Calculated properties

r²SCAN run on SnLi2Sb (Fm-3m) finished: ΔEf = -0.34 eV per atom
GGA-PBE run on α-BiF3 finished: ΔEf = -2.15 eV per atom [measured: formation enthalpy -910.4 kJ/mol (cubic, 298 K)]
r²SCAN run on KSnAs (Pmn21) finished: ΔEf = -0.45 eV per atom
r²SCAN run on Nb4LaNaO12 (P2) finished: ΔEf = -3.03 eV per atom
r²SCAN run on LiMgHfH5 (P3m1) finished: ΔEf = -0.38 eV per atom
rev-vdW-DF2 run on Cd2OF2 (C2/c) finished: ΔEf = -1.76 eV per atom
r²SCAN+D4 run on Li4SeBr2 (Amm2) finished: ΔEf = -1.54 eV per atom
r²SCAN+rVV10 run on ZrLu2Se4 (Cmmm) finished: ΔEf = -1.86 eV per atom
r²SCAN run on Th4Si3Te2 (R-3m) finished: ΔEf = -1.06 eV per atom
r²SCAN run on Li2CN2 (P63/mmc) finished: ΔEf = -0.75 eV per atom
r²SCAN run on half-Heusler SnCoTa (F-43m) finished: ΔEf = -0.25 eV per atom
r²SCAN run on AuSe2 (Pa-3) finished: ΔEf = 0.04 eV per atom